- In6AlGa3P4As6 (Pm): HSE06 E_mix (ref. In3Ga2P2As3 and In3Al2P2As3, both R3m) -1.969 meV/atom